Computed values

An O atom (neighbours Ga at 1.82 Å (which has 4 O), Zn at 2.03 Å (3 O), In at 2.12 Å (5 O); 3.04 Å from the defect) at an O vacancy (charge +1; the missing O was bonded to 1 Ga and 2 Zn; nearest metals Ga at 1.5 Å, Zn at 1.8 Å, Zn at 2.1 Å, Zn at 3.4 Å and Ga at 3.6 Å) in a-InGaZnO$_{4}$ at a low density of 5.24 g/cm³ was studied in r2SCAN (remark: not checked against measurements; a learned potential made the glass; this form is never the stable one in HSE06), where its ¹⁷O isotropic hyperfine coupling constant equals -83.0 MHz, its oxygen-17 principal hyperfine parameter A of smallest magnitude equals -72.0 MHz, its principal value of A(¹⁷O) with the second-largest magnitude equals -72.0 MHz and its principal ¹⁷O HFCC (largest in magnitude) equals -105 MHz.